DFT results

compound  case  method  remark  result
I in place of one Ti atom 4.6 Å below the Si/Ti-terminated C54-TiSi2(131) surface  axes a < b < c  r²SCAN+rVV10 on rescaled rev-vdW-DF2 geometries  the same calculation in rev-vdW-DF2 missed its lab check on pure metals; metastable, as a structure with a displaced host atom lies lower  formation energy of substitutional I on the Ti site relative to HI(g) − 1/2 H2(g) and Ti(s) 6.82 eV
H-terminated Si(111) (one H per surface Si atom)  ordered monolayer of the alkene C10H20 (Si-H* + R-CH=CH2 → Si-CH2CH2R*, R = octyl), areal density 5.21 nm⁻², 2-molecule supercell  BEEF-vdW on rev-vdW-DF2 geometries  this kind of calculation missed its lab check; such changes were mostly too negative  coating-induced work function change Δφ from the vacuum level shift under flat-band conditions -0.88 eV
elementary step BCl2* + * → BCl* + Cl* on Mo(321)  -  harmonic transition-state theory on r²SCAN+rVV10//rev-vdW-DF2  the same calculation in rev-vdW-DF2 missed its lab check on barriers; no saddle, as the path falls straight to the products; a reactant or product has no intact minimum  log10 of the site-normalized backward rate constant in s⁻¹ at unit coverages, 300 °C -5.5
hydroxylated (0001) surface of α-quartz SiO2 (geminal silanols, 9.7 OH/nm²)  ordered monolayer of the aminosilane C15H35NOSi (O-H* + R-SiMe2(NMe2) → O-SiMe2R* + HNMe2, R = 11-hydroxyundecyl), areal density 1.95 nm⁻², 2-molecule supercell  rev-vdW-DF2  not checked against measurements  ΔE_rxn per molecule (vs uncoated surface + gas, negative if favourable) -1.26 eV; SAM formation energy per area vs the unfunctionalized surface and gas-phase precursor (favorable when negative) -2.5 eV/nm²